Computed values

Calculations on tetragonal BaSnNb2O6 (barium tin niobium oxide) (space group P4/mmm, #123) with PBEsol yield a mean atomic volume of 13.3 Å3/atom.
Calculations on trigonal intermetallic Co4Cu3Al7 (space group P3m1, #156) with MACE-MPA-0 (machine-learned potential) yield a min. optical phonon freq. at Γ (imag. as negative) of 34.34 cm⁻¹.
With rSCAN, we obtain for alpha-GeSe (space group Pnma, #62) (-1.5% [001] uniaxial strain) (remark: doubtful) a hole effective mass (harmonic mean over directions) of 0.372 m0.
Calculations on tetragonal LiInO2 (lithium indium oxide) (space group I41/amd, #141) ((100) in-plane biaxial strain of +3.6%) with PBEsol yield a lattice parameter c of 9.603 angstrom, a crystallographic density D_x of 5.611 g cm⁻³, an average distance from each atom to its closest neighbor of 2.133 angstrom, a distance from oxygen to the closest atom in its first coordination shell of 2.130 angstrom, a d_max from O to its first coordination shell of 2.839 angstrom and a strain perpendicular to the (100) plane of -2.835 %. Experiment gives unstrained LiInO2 (tetragonal, α-LiFeO2 type, I41/amd) a = 4.316, c = 9.347 Å (X-ray diffraction).
With SevenNet-0 (machine-learned potential), we obtain for tetragonal MgCdSi (magnesium cadmium silicide) (space group I-4m2, #119) a heat of formation of 0.25 eV per atom.
Calculations on GeSi3C (space group R3m) with PBE yield a heat of formation of 0.37 eV per atom.
With rSCAN, we obtain for orthorhombic LaCoO3 (lanthanum cobalt oxide) (space group Imma, #74) (FM spin arrangement) a total DOS at the Fermi energy of 0.614 states/eV per atom, a near-E_F spin polarization of -63.04 % and a highest spin magnetic moment among all atomic sites of 1.620 μB.
With PBEsol, we obtain for Ta4CrC5 (space group R-3m) (-0.5% biaxial strain in the (10-10) plane) a mean atomic volume of 10.4 Å3/atom.
With AM05, we obtain for orthorhombic intermetallic LaZn2 (space group Imma, #74) ((001) in-plane biaxial strain of +0.8%) a near-Fermi-level density of states (DOS, window half-width ≈ 0.2 eV) of 0.813 states/eV per atom.
Calculations on trigonal MoS3SeW (space group P3m1, #156) ((0001) in-plane biaxial strain of -1.6%) with PBE+D3(BJ) yield a strain energy E_s of 8.409 meV/atom and an avg. in-plane stress (+ = tension) of -4.674 GPa.
With PBEsol, we obtain for SnCuPF (space group P4/mmm) a heat of formation of -0.66 eV per atom.
Calculations on orthorhombic ScInGaN3 (scandium indium gallium nitride) (space group Imm2, #44) ((001) in-plane biaxial strain of +2.4%) with SCAN yield a computed lowest direct bandgap of 1.745 eV.
With HSE06@PBE, we obtain for a sheet of Hf2ZrS3Se3 (+2% uniaxial strain along a shortest lattice vector) a computed lowest direct bandgap of 1.883 eV.
With PBEsol, we obtain for rhombohedral FeF3 (space group R-3c) a highest spin magnetic moment among all atomic sites of 4.004 μB. As measured, it has an ordered moment of 4.45 μB (rhombohedral, for Fe, neutron diffraction).
Calculations on triclinic Al2As2In2PSb (space group P1, #1) (ordered P1 structure with 56% unlike-atom pairs) with PBEsol (remark: doubtful: it includes the strain energy of another functional's geometry) yield an energy per atom referenced to the Pm atomic arrangement of -1.323 meV/atom.
Calculations on 10H-CSi (space group P3m1, #156) (+1% [1-100] uniaxial strain) with r2SCAN yield a m_e* of 0.47 m0. When unstrained CSi (alpha, wurtzite, P63mc) is measured, the electron mass is 0.6 m_e (300 K).